Computed values

With hybrid DFT (HSE06), we obtain for LaV15F48 [R-3] an energy of formation of -3.4 eV per atom. With r2SCAN+rVV10, we obtain for hexagonal ordered CaTe0.5S0.5 [P6_3/mmc] a net moment of 0.0 μB per atom. With hybrid DFT (HSE06), we obtain for tetragonal GaNaTe2 [I-42d] a calculated least direct gap of 2.30 eV and a calculated band gap with spin-orbit coupling of 2.11 eV. With r2SCAN+rVV10, we obtain for monoclinic CsTeO3F [P2_1/c] a bulk modulus of 27 GPa. With DFT (r2SCAN), we obtain for a neutral O vacancy in CuPdVO6 [P21/m] a change of the net moment by a vacancy of 1.86 μB. Calculations on monoclinic Hg2BF7 [C2/m] with HSE06+D3 yield an energy of formation of -2.1 eV per atom. With DFT (r2SCAN), we obtain for a (010)-oriented orthorhombic Nb2ZrC3 surface [Immm] (remark: on (010), N next to Zr, H to C and Zr) a barrier to splitting adsorbed NH3 in r2SCAN of 1.06 eV, a barrier to splitting gaseous NH3 in r2SCAN of 0.21 eV and a transition-state energy for splitting NH3 in r2SCAN of 0.21 eV. With DFT-PBEsol, we obtain for cubic Bi3O4F [I23] a volume of 17 Å³ per atom. With DFT (r2SCAN), we obtain for the (112) surface of MoGaAl [I41/amd] a work function of 4.5 eV. With r2SCAN+rVV10, we obtain for the (010) surface of Rb4AsBr3 [P21] (remark: may be polar) a surface energy of 0.2 J/m². With RPA, on RPBE's structures, we obtain for a (112)-oriented orthorhombic Pd2MgCa2 surface [Immm] (sites: 2) an adsorption energy of H in the RPA of -0.39 eV, an adsorption energy of CO in the RPA of -0.43 eV and an adsorption energy of H less that of CO in the RPA of 0.04 eV. With DFT (r2SCAN), we obtain for rhombohedral PtRe [R-3m] a density of 21.38 g/cm³, an energy above competing phases of 208 meV/atom, a cohesive energy of 6.61 eV/atom and a states at Fermi level of 0.65 per eV per atom.